First-principles data

At the HSE06 level, RbNaCd2Sb2 (space group No. 164) shows a theoretical energy band gap of 0.38 eV.
At the HSE06 level, YInSnCl6 (space group No. 149) shows a theoretical energy band gap of 4.02 eV.
At the GW (G0W0 from r²SCAN) level, MgCdSi2As4 (space group No. 82) shows a theoretical energy band gap of 2.09 eV.
According to HSE06, BaZrSe3 (space group No. 62) has a theoretical energy band gap of 1.36 eV.
According to HSE06, U2VSe6 (space group C2/m) has a theoretical energy band gap of 0.00 eV.
At the r²SCAN level, AuRu2O3F6 (space group No. 8) shows a theoretical energy band gap of 0.49 eV.
At the HSE06 level, Bi2SbTe3 (space group No. 164) shows a theoretical energy band gap of 0.00 eV.
At the HSE06 level, C9H12ClN3O4 (space group P-1) shows a theoretical energy band gap of 3.24 eV.